Simulation summary

Task: estimate the PET-OMAD-S (machine-learned potential) result for Mo6PtAl (Pm-3).
Answer: formation energy -0.22 eV/atom

Q: What does LDA give for B6 N5 Sb1 (R32, #155) (remark: doubtful: it includes the strain energy of another functional's geometry)?
A: The formation energy is -0.54 eV/atom.

Task: estimate the PBE result for C1 Ti1 (P6_3mc, #186) (remark: doubtful: it includes the strain energy of another functional's geometry).
Answer: formation energy -0.48 eV/atom
In the lab, C1 Ti1 (NaCl type, Fm-3m) shows a formation enthalpy of -183.8 kJ/mol.

Q: What does PBEsol give for CrVSe4 (Imma) (remark: doubtful: it includes the strain energy of another functional's geometry)?
A: The formation energy is -0.51 eV/atom.

Task: estimate the PBEsol result for Ba2 Hf1 Nb1 O6 (P4/mmm, #123).
Answer: formation energy -3.21 eV/atom

Q: What does PBEsol give for Ba2 O6 Ru1 Ti1 (Fm-3m, #225) (Fm-3m starting geometry) (remark: doubtful: it includes the strain energy of another functional's geometry)?
A: The formation energy is -2.55 eV/atom.

Q: What does PET-MAD-S 1.6 (machine-learned potential) give for Ge1 N8 Si4 Ti1 (Pm, #6)?
A: The formation energy is -1.13 eV/atom.

Task: estimate the PBE result for ordered PbS0.25Se0.75 (P4/mmm, #123).
Answer: formation energy -0.56 eV/atom

Q: What does RPBE give for Ge1 Ni1 Pt3 Si3 (Pm, #6) (remark: doubtful: it includes the strain energy of another functional's geometry)?
A: The formation energy is -0.49 eV/atom.

Q: What does MACE-MPA-0 (machine-learned potential) give for Co8 Nb1 Ti1 W2 (R3m, #160)?
A: The formation energy is -0.10 eV/atom.

Q: What does revPBE give for C1 Ge5 Si4 Zr2 (P3m1, #156) (remark: doubtful: it includes the strain energy of another functional's geometry)?
A: The formation energy is 0.30 eV/atom.

Q: What does r²SCAN give for Al1 Ga1 Se3 (R-3, #148) (remark: doubtful: it includes the strain energy of another functional's geometry)?
A: The formation energy is -0.70 eV/atom.

Q: What does LDA give for Ga1 Li2 Pt1 (F-43m, #216)?
A: The formation energy is -0.67 eV/atom.

Q: What does PBEsol give for C11Si (Cm) (remark: doubtful: it includes the strain energy of another functional's geometry)?
A: The formation energy is 0.29 eV/atom.

Q: What does MS2 give for Al2 Ba1 O6 Pb1 (P4/mmm, #123) (remark: doubtful: it includes the strain energy of another functional's geometry)?
A: The formation energy is -2.33 eV/atom.

Task: estimate the PBE result for Mn2 Si3 Y3 (Cmcm, #63).
Answer: formation energy -0.65 eV/atom